We ran r2SCAN ΔSCF on r2SCAN+rVV10 geometries on a surface Al atom (bonded to 6 Ru and 3 Al, and to Ti of the adsorbate; 0.1 Å below the adsorbate-free surface's top heavy atom; one of 2 alike) beside reacted TiBr4 (split into Br3Ti (on Al and Ru) and Br (on Ru)) on bare RuAl(110) (coverage 1.00 per nm²) (remark: its lab check passed, but had no case like this; its calibration, in a metal, may not carry over; other products may be lower) and found that its Al 2p3/2 binding energy (referenced to the Fermi level, calibrated to one measured line) is 71.86 eV. We ran RPBE ΔSCF on r2SCAN+rVV10 geometries on a surface Mo atom (bonded to 2 O and 10 Mo, and to N of the adsorbate; 1.0 Å below the adsorbate-free surface's top heavy atom) beside intact adsorbed SiMe2(NMe2)2 on Mo(110)-(2×1) with 0.5 ML of O in threefold hollow sites (adsorption density 0.89 nm⁻²) (remark: its lab check passed, but had no case like this) and found that its Mo 3d5/2 binding energy (referenced to the Fermi level, calibrated to one measured line) is 228.32 eV and its Mo 3d5/2 core-level shift with respect to the substrate line is 0.42 eV. We ran scalar-relativistic MP2 on a pair of neutral Cd and I atoms in vacuum (CM-frame energies, classical scattering off the repulsive wall of the lowest electronic state found) (remark: not checked against measurements; less sure, as one determinant describes the pair poorly) and found that its transport cross section at 300 eV is 3.62 Å². We ran r2SCAN ΔSCF on r2SCAN+rVV10 geometries on a surface Si atom (bonded to 3 Co and 2 Si, and to F of the adsorbate; 0.1 Å above the adsorbate-free surface's top heavy atom; one of 2 alike) beside reacted SF6 (split into F3S (on Co) and 3 × F (on Si)) on bare CoSi2(111), ending in a Si-Co-Si trilayer (coverage 0.91 per nm²) (remark: its lab check passed, but had no case like this; other products may be lower) and found that its Si 2p3/2 binding energy (referenced to the Fermi level, calibrated to one measured line) is 100.09 eV, its Si 2p3/2 core-level shift with respect to the substrate line is 0.70 eV, its initial-state Si 2p3/2 chemical shift referenced to the substrate signal is 0.51 eV and its final-state contribution to the Si 2p3/2 core-level shift relative to the substrate peak is 0.19 eV. We ran PBE0-D3(BJ)//ωB97X-D3(BJ) on the reactant complex of the gas-phase ligand exchange MoOCl3 + AlH3 → MoH(O)Cl2 + AlH2Cl (doublet) (remark: not checked against measurements) and found that its enthalpy relative to the separated reactants at 298 K is -126.8 kJ/mol. We ran r2SCAN+rVV10 on the reaction MoCl5 → MoCl4* + Cl* at a full inhibitor layer of butylphosphonic acid (bound by BuPO3H2 → PC4H10O3* + ½ H2; 5.6 per nm²), less one molecule per cell, on clean (100) surface of TiN (1.78 nm² surface unit cell) (remark: not checked against measurements; a product has no bond to the surface, and might desorb) and found that its adsorbed-product state energy with respect to the isolated reactants is -2.10 eV. When BaAu$_{2}$ [P6/mmm] (structure optimized with r2SCAN) is calculated with PBEsol + Boltzmann transport with a constant mean free path (remark: the same calculation in r2SCAN missed its lab check), the 295 K ordinary Hall coeff. (low field, B along a, − for electrons, + for holes) is -8.46 ×10⁻¹⁰ m³/C, the low-field ordinary R$_{H}$ (295 K, H ∥ c) is -4.96 ×10⁻¹⁰ m³/C and the ordinary Hall coefficient R$_{0}$ in the weak-field limit at 295 K, averaged over directions (negative for electron-like carriers) is -7.29 ×10⁻¹⁰ m³/C. We ran HSE06 on r2SCAN geometries on an O atom (bonded to 3 Ga at 1.83 to 1.96 Å) in amorphous InGaZnO4 (cooled at 3 K/ps) (defect-free, quenched sample 7) (remark: such values missed their lab check; a learned potential made the glass; the sign means little, as η is near 1) and found that its C_Q (e²qQ/h) of ¹⁷O is -3.04 MHz. When a carbon–hydrogen defect pair (C$_{N}$–H$_{i}$) in β-Si$_{3}$N$_{4}$ (charge 0, on the N site with 3 Si at 1.73 to 1.74 Å, atom: Si with 3 N at 1.73 to 1.74 Å and 1 C at 1.82 Å, 1.8 Å from the defect) is calculated with r2SCAN, the QTAIM atomic charge of Si in the ground state is 3.02 e and the Bader charge difference Δq of Si (defective minus pristine crystal) is -0.06 e. When splitting of COOH* into co-products CO* and OH* on the (0001) face of cobalt is calculated with r2SCAN+rVV10//rev-vdW-DF2 (remark: not checked against measurements), the ΔE$_{rxn}$ (species adsorbed separately) is -1.07 eV. We ran transition-state theory on RPBE//r2SCAN+rVV10 on the reaction O-SiMe2(NMe2)* + H2O → O-SiMe(NMe2)(OH)* + CH4 (co-reactant's ligand exchange; following O-H* + SiMe2(NMe2)2 → O-SiMe2(NMe2)* + HNMe2; the grafted Si is bonded to one O of the surface) on α-cristobalite SiO2(101) with 4.9 single silanols per nm² (1.63 nm² cell) (remark: r2SCAN+rVV10 missed its lab check on barriers; a higher saddle may lie on the way) and found that its log10 of the gas-surface reaction rate in s⁻¹ per free site at a reactant gas pressure of 1 Torr and 100 °C is -25.6, its log10 of the gas-surface reaction rate in s⁻¹ per free site at a reactant gas pressure of 1 Torr and 200 °C is -19.8, its log10 of the gas-surface reaction rate in s⁻¹ per free site at a reactant gas pressure of 1 Torr and 300 °C is -16.0, its log10 of the gas-surface reaction rate in s⁻¹ per free site at a reactant gas pressure of 1 Torr and 400 °C is -13.3, its log k (base 10, s⁻¹) referenced to the adsorbed state, T = 100 °C is -18.7 and its log k (base 10, s⁻¹) referenced to the adsorbed state, T = 200 °C is -12.1. We ran PBEsol on polar orthorhombic (Pca21) HfO2 with Gd on 12.5% of the cation sites, Ti on 6.25% of the cation sites and compensating vacancies on 3.12% of the O sites (stress-free, one quasi-random Hf26Gd4Ti2O62 cell, uniform polarization reversal with oxygen crossing the cation planes, through Pbcm) (remark: not checked against measurements; the polar phase is strongly distorted) and found that its ferroelectric switching barrier is 149.3 meV per formula unit, its energy of the polarization-reversed state with respect to the starting state, for a fixed dopant arrangement is 38.7 meV per formula unit and its spontaneous polarization P$_{s}$ (half the switched charge along c) is 70.0 μC/cm2. When the gas-phase protolysis TiCl4 + (CH3)3CNH2 → Ti((CH3)3CNH)Cl3 + HCl is calculated with ωB97X-D3(BJ), the molar reaction entropy Δ$_{r}$S at T = 298 K and p = 1 bar is -8.1 J/(mol K) and the zero-point vibrational energy contribution to the heat of reaction is -13.6 kJ/mol. When an In atom (bonded to 4 O at 2.06 to 2.49 Å and 1 N at 2.17 Å; bonded to the added N; 6.0 Å into the amorphous InGa3Zn2O8 from the interface) at an O vacancy with added N (charge 0; spin moment 1 μB; 6.4 Å into the amorphous InGa3Zn2O8 from the interface) in a stack of HfO$_{2}$ on InGa$_{3}$Zn$_{2}$O$_{8}$ (both amorphous) is calculated with HSE06 ΔSCF (remark: atoms' shifts narrowly missed their lab check; one small model of the interface; the mean of any spin-split line), the ΔE$_{B}$(In 3d) referenced to the average line position inside the a-InGa$_{3}$Zn$_{2}$O$_{8}$ layer without the defect is 0.07 eV. We ran ωB97X-D3(BJ) on gaseous MoO(OH)2Cl2 and found that its total dipole moment is 1.88 D. When SiMe3(OH) adsorbed on Si(100)-(2×1), with one Cl on each dimer atom (molecular adsorption, coverage 0.85 nm⁻²) is calculated with HSE06-D3//r2SCAN+rVV10 (remark: not checked against measurements), the adsorption energy E$_{ads}$ (negative = exothermic) is -0.35 eV.